PBEsol predicts that AlIn₅P₄As₂ (No. 156) has a formation energy per atom of -0.23 eV per atom.